## regular Sn-Al bond with added 2 H near the interface of amorphous Al2O3 on SnO(001), 0.7 Å from interface 1 on the SnO side
HISS results
remark: one site in one model; the passivant doesn't stay bonded at the defect; the defect moves or rebonds away from this site; not checked against measurements
binding energy vs. 2 free H atoms (bound if > 0), Fermi energy at the valence-band maximum of SnO: 5.63 eV
binding energy relative to 2 free H atoms (positive if bound), Fermi level at mid-gap of SnO: 5.23 eV
Eb relative to 2 isolated H atoms (Eb > 0 if bound), EF at the conduction band minimum of SnO: 4.83 eV

## interstitial oxygen near the interfaces of a ZrO2/SiO2 bilayer dielectric on Si(001), 2.4 Å into the amorphous SiO2 from interface 3, the second interface of SiO2 with ZrO2, bonded to 2 Si at charge 0, bonded to 2 Si at charge -2
HSE results
remark: one site in one model; shallow levels aren't counted
stable charge q for EV ≤ EF ≤ EC of Si: -2 e

## wurtzite AlN in P63mc, interstitial Zn, neutral
HSE06 (partly with r2SCAN force constants) + T-matrix results
remark: not checked against measurements
lowest phonon scattering resonance frequency (sharp or broad) from phase-shift analysis: 2.5 THz

## titanium disilicide (TiSi2) in No. 70, randomly distributed substitutional Ni on Ti sites, 11.9 defects per 100 lattice sites, i.e. 36% of the Ti sublattice, static lattice, directionally averaged
PBEsol + Kubo-Greenwood results
electrical resistivity in the T → 0 limit: 181 micro-ohm cm
residual resistivity per unit defect concentration: 15 μΩ cm per % of sites

## the reaction HI* → H* + I* on Si-terminated tetragonal WSi2(112) precovered with 4.8 Cl per nm², 1.24 nm² cell
harmonic transition-state theory on optB88-vdW//rev-vdW-DF2 results
remark: the same calculation in rev-vdW-DF2 missed its lab check on clean surfaces' barriers
log10 k_fwd (s⁻¹) at 200 °C: 8.8
log10 k_fwd (s⁻¹) at 300 °C: 9.4
log10 k_fwd (s⁻¹) at 400 °C: 9.8

## MoSi2 in I4/mmm, Os migration by the interstitial mechanism
r²SCAN results
remark: not checked against measurements
in-plane migration barrier, (001) plane: 2.12 eV
barrier to long-range 3D migration: 2.72 eV

## non-crystalline In–Ga–Zn oxide with [In]:[Ga]:[Zn] = 3:1:2, Zn atom (bonded to 4 O; 3.74 Å from the defect) at an O vacancy holding two H (charge 0; as two H on metals; the missing O was bonded to 2 In, 1 Ga and 1 Zn; nearest metals In at 2.0 Å, In at 2.2 Å, Ga at 2.3 Å, Zn at 2.8 Å and Ga at 3.3 Å)
r²SCAN results
remark: such values missed their lab check; a learned potential made the glass; includes a lasting rearrangement of the glass
C_Q(⁶⁷Zn): 22.8 MHz
η (EFG): 0.32

## antipolar Pbca phase of ZrO2 with Gd substituted on 12.5% of the cation sites and 3.12% of the O sites vacant for charge compensation, Zr28Gd4O62 SQS supercell, one configuration, matched to the polar phase's (001) plane at -2% biaxial strain, own lowest-energy orientation
r2SCAN+rVV10 results
remark: not checked against measurements
relative energy ΔE (vs. monoclinic film): -31.5 meV per formula unit

## m-zirconia, Zr self-interstitial (Zr_i), total spin moment of 1 μB in the +3 charge state and 0 μB in the +2 charge state
DD-r2SCAN results
(3+/2+) CTL above the VBM: 4.16 eV
(3+/2+) CTL below the CBM: 1.85 eV

## (benzene)(1,3-cyclohexadiene)ruthenium adsorbed on W(110), with half a layer of O in threefold hollows (2×1), molecular adsorption, coverage 0.88 nm⁻²
rev-vdW-DF2 results
remark: partly dissociated, with a bond stretched by over 18%; at best metastable, as a reacted form is lower in r2SCAN+rVV10
closest bonding distance of adsorbate Ru to surface W: 2.77 Å

## transition state of the gas-phase oxidative addition Rh(acac)(cod) + CH3CH2I → Rh(C2H5)(acac)(cod)I, singlet path; acac: acetylacetonate, cod: 1,5-cyclooctadiene
ωB97X-D3(BJ) results
absolute value of the imaginary frequency: 368 cm^-1
net Hirshfeld charge on the first reactant moiety: 0.00 e

## gas-phase dissociation SiEt(OMe)3 → SiEt(OMe)2 + OCH3
CCSD(T)//ωB97X-D3(BJ) results
remark: not checked against measurements
dissociation energy at 0 K: 5.33 eV

## TiN(100) (clean surface), Se atom (bonded to 2 H, and to Ti of the surface) of intact adsorbed H2Se, surface concentration Γ = 0.86 nm⁻²
r2SCAN+rVV10 results
Se-H bond distance: 1.47 Å
adsorbate–surface Se–Ti bond length: 2.81 Å
vertical position with respect to the top non-H surface atom prior to adsorption: 2.7 Å

## Si–N bond scission by NH4⁺/HF2⁻ in water for the Si(NH2)(OH)2-NHSiH3 cluster model of silicon nitride, 1 M pre-complexed etchant, +3 explicit H2O, associative route
ωB97M-V/SMD//B3LYP-D4 results
remark: this method missed its lab check
IM3 adduct electronic energy (vs. free reactants): -80.5 kJ mol⁻¹
electronic energy change from the isolated reactants to the fourth TS (cleavage of the silicon–nitrogen bond): -70.3 kJ mol⁻¹
ΔE_elec of the product complex vs. separated reactants: -139.2 kJ mol⁻¹

## substitutionally Re-doped HfS2 (P-3m1, 4.17% of Hf sites, 6.2×10²⁰ cm⁻³), bulk layered structure, periodically repeated neutral impurities, r2SCAN+rVV10 lattice of the pure host, spin-orbit coupling not included
r2SCAN on r2SCAN+rVV10 geometries results
remark: not checked against measurements; other states lie between the host-like edges
calculated doping-induced band gap change between the host-like band edges: -0.051 eV

## wz-ZnO with a cation-site Ca concentration of 25%, (0001) film, biaxial strain ε = +3%, one Zn36Ca12O48 quasirandom cell, no domain walls
r²SCAN results
remark: the same calculation in r2SCAN+rVV10 missed its lab check
d33,f along the film normal: 17.04 pm/V

## bare In0.5Ga0.5As(110), F atom (in F2N; bonded to N; one of 2 alike) of reacted NF3 (split into F2N (on As) and F (on Ga and In)), coverage 0.69 per nm²
PBEsol ΔSCF on r2SCAN+rVV10 geometries results
remark: not checked against measurements; the alloy is an ordered stand-in; other products may be lower; less sure, as electrons probably drifted into a level that the hole pulls down
EB(F 1s) − EB(F 1s, F bonded to N in NF3 gas): -4.32 eV

## surface reaction Al(CH3)3(a) → Al(CH3)2(a) + CH3(a) on Al-terminated Al3Ti(110) with Ti preadsorbed at 17.9 atoms nm⁻², slab area 1.4 × 10⁻¹⁴ cm² per cell
harmonic transition-state theory on rev-vdW-DF2 results
remark: this method missed its lab check on clean surfaces' barriers; the surface itself rearranges; the program warned about an electronic state; an adsorbed state may be short-lived; it may split as it lands; no saddle was found on the path
log10 k_fwd (s⁻¹) at 200 °C: 12.1
log10 k_fwd (s⁻¹) at 300 °C: 12.3
log10 k_fwd (s⁻¹) at 400 °C: 12.5

## short-circuited metal-insulator-metal stack (metal: Mo(110), insulator: wurtzite Al0.67Sc0.33N(0001)), 8 cation planes thick, ordered alloy with zigzag chains of the rarer cation, bcc Mo strained to fit the film, abrupt single-domain model, polarized from bottom to top, with one N vacancy in the layer of cation plane 6 from the bottom, one per 83 Å², neutral cell, planes counted from the interface that the polarization points away from
r2SCAN+rVV10 results
remark: not checked against measurements
change in band position relative to the Fermi level in cation plane 7 on introducing the defect: -0.23 eV
change in band position relative to the Fermi level in cation plane 8 on introducing the defect: -0.08 eV

## cadmium selenide (CdSe) in No. 216, [100] tensile deformation with full transverse and shear relaxation
r²SCAN results
remark: past the first instability in r2SCAN
volumetric strain at a tensile strain of 42.5%: 11.0 %
volumetric strain at a tensile strain of 45%: 11.8 %
volumetric strain at a tensile strain of 47.5%: 11.7 %
volumetric strain at a tensile strain of 50%: 11.3 %
volumetric strain at a tensile strain of 52.5%: 8.1 %

## the reaction Ir(acac)3* → Ir(CH3C(O)CC(CH3)O)(acac)2* + H* on Ir(211) precovered with 1.1 acac per nm², 1.82 nm² cell, acac: acetylacetonate
r2SCAN+rVV10//rev-vdW-DF2 results
remark: the same calculation in rev-vdW-DF2 missed its lab check on clean surfaces' barriers
ETS − EIS, with the adsorbed reactant as initial state: 1.00 eV
ΔETS relative to the clean surface (gas-phase reference for both): 1.16 eV

## gas-phase ligand exchange MoHCp(CO)3 + SiH2Cl2 → MoCpCl(CO)3 + SiH3Cl
PW6B95-D3(BJ)//ωB97X-D3(BJ) results
remark: not checked against measurements; part of the path wasn't followed, so the barrier may be higher
enthalpy of the singlet transition state relative to the separated reactants at 298 K: 140.9 kJ mol⁻¹

## zinc-blende GaAs in F-43m, N on As's site next to O on As's site, charge 0, spin 1/2, about Cs symmetry, nucleus: As with 4 Ga at 2.44 to 2.55 Å, 2.55 Å from the atom with the most spin, mean of 2 alike
DD-PBE0 on HSE06 geometries results
remark: this charge is never the stable one; the isotropic part lacks core polarization
⁷⁵As isotropic hfcc: 141 MHz
axial hyperfine interaction parameter b for ⁷⁵As (where A∥ = a + 2b): 22.1 MHz

## gallium phosphide (GaP), substitutional Ge impurity at the P site (Ge_P), charge 0, spin 1/2, about C1 symmetry, nucleus: P with 4 Ga at 2.36 to 2.39 Å, 3.81 Å from the atom with the most spin
DD-PBE0 on HSE06 geometries results
remark: sensitive to the k-mesh
site spin magnetisation (Voronoi-cell integration): 0.047 electrons